Simulation summary

r²SCAN gives the SnS-type SnSiSeTe monolayer with an upper Si–Se sublayer and a lower Sn–Te sublayer (in a form with the cell's two metals shifted opposite ways, on the polar form's lattice) (remark: not checked against measurements; the gap closes away from the polar form, so it's sensitive to the k-mesh) an energy relative to the polar form of 207.32 meV per 4-atom cell.
r²SCAN predicts that an SnS-type monolayer of PbGeSe2 (Ge and Se above, Pb and Se below) (in a form that is relaxed from a start with the two planes slid opposite ways, and the metals close together between the chalcogens, on the polar form's lattice) (remark: not checked against measurements) has an energy relative to the polar form of 233.61 meV per 4-atom cell.
r2SCAN+rVV10 predicts that an SnS-type monolayer of Pb2SeTe (Pb and Se above, Pb and Te below) (lowest form kept from a search in a 2×2 cell, on the polar form's lattice, space group Cmm2) (remark: not checked against measurements; only roughly relaxed, and may have returned to the polar or another known form) has an energy relative to the polar form of 5.00 meV per 4-atom cell, a magnitude of the electrostatic potential step across it of 0.13 V and a thickness between its outer atomic planes of 3.06 Å.
DFT-LDA predicts that a Janus monolayer of SnS-type Sn$_2$STe with the SnS half above and the SnTe half below (in a form that is relaxed from a start with the two planes slid opposite ways, and the metals close together between the chalcogens, on the polar form's lattice) (remark: not checked against measurements; the gap closes away from the polar form, so it's sensitive to the k-mesh) has an energy relative to the polar form of 100.94 meV per 4-atom cell.
r²SCAN predicts that the SnS-type PbSnSeTe monolayer with an upper Sn–Te sublayer and a lower Pb–Se sublayer (in a form with the polar displacement turned along the zigzag axis, on the polar form's lattice) (remark: not checked against measurements) has an energy relative to the polar form of 8.15 meV per 4-atom cell.
r2SCAN+rVV10 gives ML SnSe (structure type: SnS) (at -2% strain along the zigzag axis with the other axis held, in a form that is relaxed from a start with the two planes slid opposite ways, and the metals close together between the chalcogens, on the polar form's lattice) (remark: not checked against measurements) an energy relative to the polar form of 202.82 meV per 4-atom cell.
r²SCAN predicts that the SnS-type SnGeSeTe monolayer with an upper Ge–Se sublayer and a lower Sn–Te sublayer (in a form that is relaxed from a start with the two planes slid opposite ways, and the metals close together between the chalcogens, on the polar form's lattice) (remark: not checked against measurements; the gap closes away from the polar form, so it's sensitive to the k-mesh) has an energy relative to the polar form of -116.45 meV per 4-atom cell.
GGA-PBEsol gives the SnS-type SnGeSSe monolayer with an upper Ge–S sublayer and a lower Sn–Se sublayer (in a form with no polar shift, on its own relaxed lattice) (remark: not checked against measurements) an energy relative to the polar form of 120.52 meV per 4-atom cell.
r2SCAN+rVV10 predicts that 1L-SnS (SnS-type) (in a form that is relaxed from a start with the two planes slid opposite ways, and the metals close together between the chalcogens, on the polar form's lattice) (remark: not checked against measurements) has an energy relative to the polar form of 395.46 meV per 4-atom cell.
r2SCAN+rVV10 predicts that an SnS-type monolayer of PbSnSSe (Sn and S above, Pb and Se below) (in a form with no polar shift, on its own relaxed lattice) (remark: not checked against measurements) has an energy relative to the polar form of 72.19 meV per 4-atom cell.